Simulation summary

cubic MnCu₂Sb [Fm3̄m, no. 225] / PET-OMat-S (machine-learned potential) (remark: without LO-TO splitting) / top optical phonon 153 cm⁻¹